According to r2SCAN+rVV10, O substituting for S (3-fold site) in Bi5S8 in F-43m (1 in 16) (remark: doubtful: the cells may differ in a second way, such as a distortion that only some of them made, so their differences needn't come from the stated change) has an average DOS within approximately ±0.4 eV of the Fermi level of 0.241 states/eV per atom.

According to HISS, Mg-site Mn in MgSc3S in Pm-3m, No. 221 (1 of 8 replaced) (remark: doubtful) has an average DOS within approximately ±0.4 eV of the Fermi level of 0.533 states/eV per atom, a spin polarization near the Fermi level of 3.17 %, a total spin magnetic moment of the cell of 1.939 μB and a largest local spin magnetic moment μ_spin of 4.946 μB.

According to HSE06, Sr substituting for Ti in δ′-Ti2N in I41/amd (1 in 20) has an average DOS within approximately ±0.4 eV of the Fermi level of 0.346 states/eV per atom.

At the PBEsol level, W2Au10ZnPd3 in Amm2, No. 38 shows an average DOS within approximately ±0.4 eV of the Fermi level of 0.670 states/eV per atom and a formation energy referenced to the Fmmm phases of WAu5Pd2 and WAu5Zn2 of -9.476 meV/atom.